DFT results

[r2SCAN] orthorhombic CeMgZr3N6 in No. 36: E_f = -1.69 eV/atom
[r2SCAN] tetragonal NdMgSi2 in No. 141: E_f = -0.58 eV/atom